First-principles data

GeS2 (P42/nmc), sheet, 1 layer
functional: r²SCAN
E_vac − E_CBM: 4.01 eV

rock-salt zinc(II) oxide (110), 9.1 Å film
functional: GGA-PBEsol
E_vac − E_CBM: 5.18 eV
measured: ZnO (wurtzite, P63mc): electron affinity = 4.35 eV

TiGeO4 (100) (Pmn2_1), 4.4 Å film
functional: HSEsol
E_vac − E_CBM: 5.23 eV

BiSnSbTe4, ultrathin sheet
functional: r²SCAN
E_vac − E_CBM: 4.13 eV

1T-SnSSe, ultrathin sheet, 1 layer
functional: PBE+D3
remark: doubtful
E_vac − E_CBM: 5.35 eV

rhombohedral antimony(III) selenide, ultrathin sheet, 2 layers
functional: PBE+D3(BJ)
E_vac − E_CBM: 4.89 eV
measured: Sb2Se3 (Pnma): electron affinity = 4.15 eV

KNO3 (R3m), (11-20) surface, 5.5 Å film
functional: PBE0@PBE
E_vac − E_CBM: 1.62 eV

berndtite (tin(IV) sulfide) (P-3m1), ultrathin sheet, 4 layers
functional: r²SCAN+rVV10
E_vac − E_CBM: 5.20 eV
measured: SnS2 (P-3m1): electron affinity = 4.2 eV